## CuAu-ordered GaAlAs2 (P-4m2), +0.8% uniaxial strain along [001]
PBEsol results
mean transverse strain: -0.254 %